CsBrCl4 [P-1] / r2SCAN+rVV10 with independent particles and HSE06's gap, at 589 nm / optical birefringence at λ = 589 nm (provided ħω is below the direct bandgap): 0.784 / refractive index at 589 nm (for photon energies below the direct gap): 2.06
ScOCl [Pmmn] / r2SCAN+rVV10 with independent particles and HSE06's gap, at 589 nm / optical birefringence at λ = 589 nm (provided ħω is below the direct bandgap): 0.109 / refractive index at 589 nm (for photon energies below the direct gap): 1.88
MoZnBa3O7 [Cmcm] / r2SCAN with independent particles and HSE06's gap, at 589 nm / optical birefringence at λ = 589 nm (provided ħω is below the direct bandgap): 0.001 / refractive index at 589 nm (for photon energies below the direct gap): 2.25
GaBr2 [Pnna] / r2SCAN+rVV10 with independent particles and HSE06's gap, at 589 nm / optical birefringence at λ = 589 nm (provided ħω is below the direct bandgap): 0.044 / refractive index at 589 nm (for photon energies below the direct gap): 2.10